{"compound": "ordered LiGa0.5Al0.5O2(010) surface", "space_group": "C2/m, no. 12", "system": "7.2 Å thick film", "method": "DFT-r2SCAN", "valence band maximum below the vacuum level [eV]": 6.12}
{"compound": "SiO2", "system": "(0001) film, about 13 Å thick, with Se for the outermost O", "method": "HSE06@PBE", "valence band maximum below the vacuum level [eV]": 7.17}
{"compound": "CdI2-type platinum diselenide", "system": "atomically thin sheet, 2-layer stack", "method": "DFT-PBE", "valence band maximum below the vacuum level [eV]": 4.71}
{"compound": "InGa3AlP5", "space_group": "R3m", "system": "(11-20) surface, 3.9 Å film", "method": "DFT-PBEsol", "valence band maximum below the vacuum level [eV]": 5.67}
{"compound": "Zn2SeS", "space_group": "P3m1", "system": "(11-20) surface, 3.9 Å film", "method": "PBE0+D3(BJ)-ATM", "valence band maximum below the vacuum level [eV]": 7.17}
{"compound": "Bi2InSb3Te9", "space_group": "Cm", "system": "sheet, 2 layers", "method": "r²SCAN+D4", "remark": "doubtful", "valence band maximum below the vacuum level [eV]": 5.11}
{"compound": "ordered InP0.4As0.2Sb0.4(11-20) surface", "space_group": "R3m, no. 160", "system": "6.5 Å thick film", "method": "DFT-PBEsol", "valence band maximum below the vacuum level [eV]": 4.91}
{"compound": "ordered InSe0.5S0.5", "space_group": "R3m, no. 160", "system": "atomically thin sheet, layer number N = 1", "method": "PBE0@PBE", "remark": "doubtful", "valence band maximum below the vacuum level [eV]": 7.16}